First-principles data

According to r²SCAN+rVV10, C$_{10}$H$_{18}$N$_2$O$_7$ (Pc, #7) has an electron DOS effective mass of 10 m0, an effective conduction band density of states (300 K) of 8.1e+20 per cm³, a gap to the next-higher conduction band of 0.00 eV, a hole effective mass of 7.7 m0, a m*$_{DOS}$,h of 12 m0 and an effective density of states in the valence band at 300 K of 1e+21 per cm³.

At the r2SCAN level, TaP$_2$O$_7$ (Pa$\bar{3}$, #205) shows a saturation magnetization of 0.080 T.

At the r²SCAN+U level, LiW$_6$CCl$_{18}$ (P1, #1) shows an effective mass of holes at 9° to the bc-plane normal of 20 m0 and a hole effective mass at 9° from the b axis of 42 m0.

According to r2SCAN, TlAsF$_4$ (C2, #5) has a Tl 6s orbital occupancy per atom of 1.9, an occupied Tl 6s band center relative to the valence band maximum of -1.85 eV, a Tl 6p orbital occupancy per atom of 0.4, an occupied Tl 6p band center relative to the valence band maximum of -2.78 eV, an As 4s orbital occupancy per atom of 1.5 and an occupied As 4s band center relative to the valence band maximum of -6.59 eV.

According to r²SCAN+U, CdNi4O8 (R-3m) has a calculated min. direct gap of 0.26 eV.

At the r²SCAN+rVV10 level, Ag$_4$GeSb$_3$Te$_8$ (R$\bar{3}$m, #166) shows a L* of 87, an a* coordinate in CIELAB color space of -3, a yellowness (b*) of -4 and a CIELAB chroma C* of 5.

According to r²SCAN+rVV10, the cesium mercury chloride CsHg$_5$Cl$_{11}$ (C2/m, #12) has a G-modulus of 8.1 GPa, a Young's modulus E of 20.8 GPa, a Poisson's ratio of 0.28, a calculated density of 5.38 g/cm³, a bulk modulus −V(∂P/∂V) of 15.8 GPa and a universal anisotropy index A^U of 0.45.

According to r²SCAN shifted to the HSE06 gap, T2-MgAl$_2$C$_2$ has a refractive index at 589 nm (E ⊥ c) of 2.68 and a n (E ∥ c, λ = 589 nm) of 2.93.